{"formula": "clean (001)-oriented monoclinic HfO2 surface", "case": "surface Hf atom (bonded to 5 O, and to F of the adsorbate; 0.8 Å below the adsorbate-free surface's top heavy atom) beside intact adsorbed XeF2, at a coverage of 0.95/nm²", "xc": "HSE06 ΔSCF on r²SCAN+rVV10 geometries", "remark": "its lab check passed, but had no case like this; the surface is metastable, as it has a lower form; its calibration, in a metal, may not carry over; at best metastable, as a reacted form is lower; less sure for a transition metal in a compound", "core-level Hf 4f7/2 binding energy (from the vacuum level of the adsorbate-free surface, calibrated to one measured line) [eV]": 22.28}
{"formula": "TiN(111) with NH adsorbed at 100% of the lattice positions that the next N atoms would occupy", "case": "Hf atom (bonded to 4 I, and to 3 N of the surface) of intact adsorbed HfI4, at a coverage of 1.08/nm²", "xc": "PBEsol ΔSCF on r²SCAN+rVV10 geometries", "remark": "its lab check passed, but had no case like this; an idealized termination; its calibration, in a metal, may not carry over; less sure for a transition metal in a compound", "core-level Hf 4f7/2 binding energy (from the Fermi level, calibrated to one measured line) [eV]": 16.21}